Si, Pd_Si center, charge -1, spin 1/2, about C1 symmetry, nucleus: Si with 3 Si at 2.34 to 2.38 Å and 1 Pd at 2.36 Å, 2.36 Å from the atom with the most spin
functional: HSE06
remark: not the lowest state that a search found; the ground state is unsure
spin density integrated over the atom's Voronoi cell: 0.160 electrons
net s-electron spin within the atom's projector augmented-wave sphere: 0.015 electrons
spin-up minus spin-down p occupation in the atom's PAW sphere: 0.053 electrons
d-orbital spin population in the atom's PAW sphere: 0.002 electrons